Computed values

At the r2SCAN+rVV10//rev-vdW-DF2 level, CH2NH* dissociation to CH2N* + H* at the (110) surface of tungsten (remark: the same calculation in rev-vdW-DF2 missed its lab check) shows a reaction barrier measured from the adsorbed reactant of 1.13 eV and a transition-state energy referenced to the vapor-phase reactant of -2.05 eV.
At the RPBE//rev-vdW-DF2 level, CH3CH2CH2CH2(a) → CH3CH2CH2CH(a) + H(a) on TiN(100)-N/Ti shows a reaction barrier measured from the adsorbed reactant of 2.19 eV.
According to optB88-vdW//rev-vdW-DF2, the reaction RuCp2* → Ru(cyclo[CCHCHCHCH])(Cp)* + H* on Ru(0001) (remark: the same calculation in rev-vdW-DF2 missed its lab check) has a reaction barrier measured from the adsorbed reactant of 0.31 eV and a transition-state energy referenced to the vapor-phase reactant of -0.78 eV.
According to RPBE//rev-vdW-DF2, HCHO(a) → CH2(a) + O(a) on IrAl(110)-Al/Ir has a reaction barrier measured from the adsorbed reactant of 0.53 eV and a transition-state energy referenced to the vapor-phase reactant of -0.06 eV.
According to RPBE//rev-vdW-DF2, the splitting of adsorbed SiF2I into adsorbed SiF2 and one iodine adatom on the silicon-terminated (10-11) plane of hexagonal MoSi2 (remark: the surface itself rearranges) has a reaction barrier measured from the adsorbed reactant of 0.38 eV.
According to RPBE//rev-vdW-DF2, the reaction HCOOH* → HCO* + OH* on Mo(110) precovered with 7.1 F per nm² (1.12 nm² cell) (remark: the layer rearranges into a higher form than its reference, and a lower one may exist; the barrier may be too high, as the path starts above the reactants' lowest state) has a reaction barrier measured from the adsorbed reactant of 0.40 eV and a reverse barrier height, Eb,rev, from products at infinite separation on the surface of 1.50 eV.
At the RPBE//rev-vdW-DF2 level, detachment of CH2CHCHCH2 from surface-bound Rh(CH2CHCHCH2), with both CH2CHCHCH2 and Rh staying adsorbed, on Rh(211) (remark: the saddle is mainly another motion than the bond's breaking) shows a reaction barrier measured from the adsorbed reactant of 0.41 eV.
According to r2SCAN+rVV10//rev-vdW-DF2, the reaction Ti(CH2)(CH3)Cp2* → Ti(CH3)Cp2* + CH2* on Si-terminated C54-TiSi2(111) (remark: the same calculation in rev-vdW-DF2 missed its lab check) has a reaction barrier measured from the adsorbed reactant of 0.82 eV.
At the r2SCAN+rVV10//rev-vdW-DF2 level, the reaction CH2CC* → CHCC* + H* on Si-terminated NiSi2(111) (remark: the same calculation in rev-vdW-DF2 missed its lab check) shows a reaction barrier measured from the adsorbed reactant of 1.71 eV.
At the optB88-vdW//rev-vdW-DF2 level, O atom transfer from adsorbed CH3CCC(CH3)O to the Al-terminated RuAl(100) surface, leaving CH3CCCCH3* (remark: the same calculation in rev-vdW-DF2 missed its lab check) shows a reaction barrier measured from the adsorbed reactant of 0.94 eV and a transition-state energy referenced to the vapor-phase reactant of -2.12 eV.
At the RPBE//rev-vdW-DF2 level, Ta(NH3)F3* decomposition to TaF3* and NH3* over the N-terminated (10-11) facet of epsilon-TaN shows a reaction barrier measured from the adsorbed reactant of 0.39 eV.
According to RPBE//rev-vdW-DF2, the reaction CHC* → C2* + H* on Co/Si-terminated CoSi(100) has a reaction barrier measured from the adsorbed reactant of 1.08 eV.
At the RPBE//rev-vdW-DF2 level, the reaction CCCCC* → CCCC* + C* on Al/Rh-terminated RhAl(110) shows a reaction barrier measured from the adsorbed reactant of 2.37 eV.
At the r2SCAN+rVV10//rev-vdW-DF2 level, the reaction CHCN* → CH* + CN* on Cu(111) (remark: the same calculation in rev-vdW-DF2 missed its lab check) shows a reaction barrier measured from the adsorbed reactant of 1.62 eV.
According to RPBE//rev-vdW-DF2, the elementary step (CH3)2NNH2* → N(CH3)2* + NH2* on Ir(111) at an F precoverage of 11.6 nm⁻² (cell cross-section 1.03 nm^2) has a reaction barrier measured from the adsorbed reactant of 0.87 eV and a ΔΔE_TS (covered − clean, each vs. gas phase) of -0.96 eV.
At the rev-vdW-DF2 level, the decomposition of CH3OH* into CH3O* and H* over Ni/Si-terminated NiSi(010) (lattice constants ordered b < a < c) (remark: this method missed its lab check) shows a reaction barrier measured from the adsorbed reactant of 0.15 eV and a transition-state energy referenced to the vapor-phase reactant of -0.71 eV.
According to optB88-vdW//rev-vdW-DF2, the reaction HCl* → Cl* + H* on Si-terminated CoSi2(111) precovered with 16.1 Si per nm² (cell cross-section 1.12 nm^2) (remark: the same calculation in rev-vdW-DF2 missed its lab check on clean surfaces' barriers) has a reaction barrier measured from the adsorbed reactant of 0.28 eV, a reverse barrier height, Eb,rev, from products at infinite separation on the surface of 1.80 eV, a transition-state energy referenced to the vapor-phase reactant of 0.05 eV and a ΔΔE_TS (covered − clean, each vs. gas phase) of 0.04 eV.
At the RPBE//rev-vdW-DF2 level, scission of CH2CC* into CHCC* and H* on the (100) face of the δ phase of Ni2Si terminated by Ni (axes b < a < c) shows a reaction barrier measured from the adsorbed reactant of 0.92 eV.
At the r2SCAN+rVV10//rev-vdW-DF2 level, the reaction Ni(iPr-amd)2* → Ni(CH3CH(CH2)NC(CH3)NCH(CH3)CH3)(iPr-amd)* + H* on Al/Ni-terminated NiAl(110) precovered with 2.4 CH3 per nm² (1.64 nm² cell, iPr-amd: N,N'-diisopropylacetamidinate) (remark: the same calculation in rev-vdW-DF2 missed its lab check on clean surfaces' barriers) shows a reaction barrier measured from the adsorbed reactant of 1.04 eV.
At the optB88-vdW//rev-vdW-DF2 level, the reaction CHCC* → CH* + C2* on Al-terminated Al3Ta(110) (remark: the same calculation in rev-vdW-DF2 missed its lab check) shows a reaction barrier measured from the adsorbed reactant of 1.98 eV.
According to rev-vdW-DF2, H atom transfer from adsorbed CH3CH2CH3 to the Si-terminated TaSi2(10-12) surface, leaving CH3CH2CH2* (remark: this method missed its lab check) has a reaction barrier measured from the adsorbed reactant of 1.25 eV and a transition-state energy referenced to the vapor-phase reactant of 0.93 eV.